1. WCo₂Al in P4/mmm, (110) surface plane, 7.6 Å slab: r²SCAN work function Φ 4.79 eV